Computed values

| Formula | Symmetry | Case | Theory | Remark | Result |
|---|---|---|---|---|---|
| gas-phase dissociation S(OH)(OtBu)⁺ → S(OH)⁺ + OtBu | - | - | ωB97M-V//ωB97X-D3(BJ) | not checked against measurements | dissociation energy at 0 K 4.31 eV |
| 3C-SiC | F-43m | O on C's site next to a vacancy of Si, in its lowest form at each charge | r²SCAN | not checked against measurements | lowest principal value of the elastic dipole (positive if it expands the crystal) (charge -1, Fermi level at the valence band top) -6.2 eV; middle principal value of the elastic dipole (positive if it expands the crystal) (charge -1, Fermi level at the valence band top) 0.6 eV; highest principal value of the elastic dipole (positive if it expands the crystal) (charge -1, Fermi level at the valence band top) 2.7 eV |
| interstitial O in amorphous InGaZnO4 of low density (5.53 g/cm³) | - | at a site where it rests at charge 0 as a peroxide ion, with O bonded to Zn at 1.96 Å, In at 2.13 Å, and O bonded to In at 2.18 Å, In at 2.24 Å, In at 2.33 Å, Fermi level at the conduction band minimum, against ½O2 | HISS | a learned potential made the glass; not checked against measurements, and a related check on crystals missed; one site in one model; includes a lasting rearrangement of the glass | formation energy (charge -2) -2.19 eV |
| interstitial O near the interfaces of SiO$_2$ on 4H-SiC(0001) and (000-1) | - | 5.0 Å into the amorphous SiO2 from interface 2, the C face, (000-1), of 4H-SiC against SiO2, bonded to 2 Si at charge 0, bonded to 2 Si at charge -2, Fermi level at the VBM of 4H-SiC, against O2 molecules | HISS | one site in one model; includes a wider rearrangement of the stack; the defect moves or rebonds away from this site; not converged with the cell's size; its depth differs with its charge; not checked against measurements | formation energy (charge -2) 6.19 eV |
| wurtzite AlN co-doped with Ca (8.33% of cation sites) and Ti (8.33% of cation sites) | - | (0001) film, -3% biaxial strain, Al$_{40}$Ca$_4$Ti$_4$N$_{48}$ SQS cell, homogeneous polarization switching via the h-BN-like structure | r2SCAN+rVV10 | - | volume per cation site (at the transition state) 19.51 Å³; c/a ratio (at the transition state) 1.535; computed band gap (at the transition state) 1.61 eV |
| dissociation of adsorbed Si$_2$H$_6$ into SiH$_3$SiH$_2$* and H* on Si-terminated NiSi$_2$(111) bearing 5.2 CH$_2$CHCH$_2$ per nm² | - | periodic surface cell of 1.15 square nanometres | RPBE//rev-vdW-DF2 | the surface itself rearranges; the layer rearranges into a higher form than its reference, and a lower one may exist; the layer has a lower arrangement that the search missed; counts from the reactant's rearranged layer; the search may have missed a lower arrangement of the layer | reverse activation barrier from the separately adsorbed products 1.63 eV |
| bare monoclinic HfO2(-111) | - | surface Hf atom (bonded to 6 O, and to O of the adsorbate; 0.9 Å below the adsorbate-free surface's top heavy atom; one of 3 alike) beside reacted dicobalt hexacarbonyl tert-butylacetylene (rearranged), coverage 0.76 per nm² | HSE06 ΔSCF on r2SCAN+rVV10 geometries | its lab check passed, but had no case like this; other products may be lower; less sure, as electrons probably drifted into a level that the hole pulls down; less sure for a transition metal in a compound | core-level Hf 4f7/2 binding-energy shift (relative to the substrate's own line) 0.16 eV |
| thermal atomic layer deposition of Ru on Ru(10$\bar{1}$1) using RuCp2 and NH$_3$ | - | doses: 10 Pa for 2 s then 100 Pa for 10 s, with 5 s purges | a mean-field microkinetic model on rev-vdW-DF2 (worse than guessing on published processes) | this model missed its lab check; the model has no sink for the precursor's carbon, so any that stays limits growth; no growth of Ru, with solid C favoured; that may be false, as this functional puts deposition too far uphill | net Ru growth per cycle (100 °C) 0.00 atoms/nm²; net Ru growth per cycle (200 °C) 0.00 atoms/nm²; net Ru growth per cycle (300 °C) 0.00 atoms/nm² |